Computed values

formula; space group; system; method; remark; result; lab value
Ti-W compound TiW; Cmmm; (010) facet, 11.3 Å thick film; MACE-MPA-0 (machine-learned potential); -; γ_surf 2.2 J/m^2; -
In₄AlAs₄Sb; I4̄; -; SCAN; doubtful: it includes the strain energy of another functional's geometry; formation energy per atom -0.3 eV/atom; -
GeSiCSn; P3m1; neutral Sn-on-Ge antisite defect, pure-element reservoirs, 36-atom supercell; PBEsol; doubtful: it includes the strain energy of another functional's geometry; defect formation energy 0.8 eV; -
lithium zinc tin selenide (Li₂ZnSnSe₄); I4̄; Cd substituting for Zn, sublattice concentration 1/4; HSE06@PBE; -; "theoretical largest energy gap near the Fermi level 2.279 eV; theoretical occupied-unoccupied gap 2.279 eV"; undoped Li2ZnSnSe4 (monoclinic, Pc): band gap 2.0 eV
Pb₅S₃Se₂; Immm; (010) facet, 12.2 Å thick film; TPSS; -; electron affinity 3.1 eV; -
indium gallium arsenide (InGa₂As₃); Cm; -; PBE+D4; -; "theoretical largest energy gap near the Fermi level 0.226 eV; theoretical occupied-unoccupied gap 0.226 eV"; -
Ge₂BiSbS₅; Cm; -; PBEsol; doubtful: the cell and its end members may not have kept one structure; formation energy referenced to the Cm phases of Ge₂Bi₂S₅ and Ge₂Sb₂S₅ 1.199 meV/atom; -
InGa₂Al₃As₂P₄; P1; neutral missing Al atom (site 3 of 3), pure-element reservoirs, 36-atom supercell; MACE-MPA-0 (machine-learned potential); -; defect formation energy 3.1 eV; -
NaCaHSiO₄; P2₁; neutral missing O atom (site 1 of 4), 32-site supercell; PBE; -; "theoretical largest energy gap near the Fermi level 3.216 eV; theoretical occupied-unoccupied gap 3.216 eV"; -
W2Ag; Fmmm; (001) surface, 13.9 Å film; r2SCAN+rVV10; -; density of states N(E) averaged over approximately EF ± 0.2 eV 0.767 states/eV per atom; -
tungsten molybdenum rhenium sulfide (W₂MoReS₈); Pm; two-dimensional crystal, 1 monolayer; PBEsol; -; theoretical bandgap 0.0 eV; -
K2PdCl6; Fm-3m; -; PBE; -; lattice parameter a 9.951 Å; a = 9.76 Å (cubic)
Ti₂CN; R3̄m; -; rev-vdW-DF2; -; density of states N(E) averaged over approximately EF ± 0.4 eV 0.342 states/eV per atom; -
ZrSi₂O₆; C222; -; PBEsol; doubtful; direction-averaged hole mass mh (harmonic mean) 1.943 m0; -
W2Ni; I4/mmm; -; PBEsol; -; "lattice parameter a 3.193 Å; c-axis lattice parameter 8.313 Å; calculated density 16.70 g/cc; mean nearest-neighbour (NN) spacing 2.640 Å; shortest interatomic distance 2.640 Å"; -
B27-TiB; -; (001) facet, 6.8 Å thick film; PBEsol; -; "mean nearest-neighbour (NN) spacing 2.002 Å; extent of the slab's atomic coordinates along the surface normal 5.669 Å; shortest interatomic distance 1.722 Å"; -
Bi₃SbSe₂Te₄; Cm; Sn substituting for Bi (site 3 of 3), sublattice concentration 1/9; LDA; doubtful; "total spin moment per cell 0.000 μB; largest local magnetic moment (spin contribution) 0.000 μB"; -
Ag-Pt-Au compound AgPtAu; C2/c; -; r2SCAN; -; formation energy per atom 0.0 eV/atom; -
PbSi₃Ge₄; P4̄m2; neutral missing Ge atom (next to 4 Si), 32-site supercell; PBEsol; -; density of states N(E) averaged over approximately EF ± 0.4 eV 0.211 states/eV per atom; -
matlockite-type SrFBr; P4/nmm; (100) surface, 4.2 Å film; PET-OMat-S (machine-learned potential); -; γ_surf 0.2 J/m^2; -
aluminum nitride (AlN); -; -; LAK; -; theoretical direct gap Eg,dir 5.208 eV; band gap 6.28 eV
BiTeCl; P6₃mc; neutral Bi-on-Te antisite defect, biaxially strained by -1% in the (0001) plane (ordered-cell indices), supercell of 24 atoms; HSE06; doubtful; "total spin moment per cell 0.008 μB; largest local magnetic moment (spin contribution) 0.003 μB"; -
lanthanum iron phosphide (LaFe₂P₂); I4/mmm; (101) facet, 7.1 Å thick film; PBEsol; doubtful; WF 4.6 eV; -
MoSTe; P6₃mc; two-dimensional crystal, N = 2 layers; PBE+D3(BJ); -; "mean nearest-neighbour (NN) spacing 2.518 Å; thickness t measured between outermost atomic centres 9.840 Å; average layer-to-layer distance 6.447 Å"; -